DFT results

Formula  Symmetry  Theory  Remark  Average volume per atom [Å³/atom]
Pd8Ge  I4/mmm  GFN1-xTB (tight binding)  doubtful: it relaxed to a cell whose proportions differ from the given one's by over 8%  15.4